Calculated properties

Within DFT-r2SCAN, ScSe2 (C2/m) (temperature: 300 K) is found to have a lattice thermal conductivity (kL) of 4.8 W/m-K, a monoisotopic lattice thermal conductivity of 4.9 W/m-K, a phonon thermal conductivity κph in grains of size 100 nm of 3.2 W/m-K, a lattice contribution to the thermal diffusivity of 2.9 mm²/s, a volumetric heat capacity at constant volume of 1.69 MJ/(m³ K) and a heat-capacity-weighted mean anharmonic linewidth relative to frequency (%) of 1.9.